monoclinic hafnium oxide, oxygen-site vacancy, O site in a shell of 3 Hf, mean radius 2.08 Å, charge states +1 and 0 with net moments of 1 μB and 0 μB respectively, the 0 state being metastable
functional: HISS
remark: such values missed their lab check
photoluminescence linewidth at 0 K for recombination of a conduction-band electron with the defect in charge state +1: 0.47 eV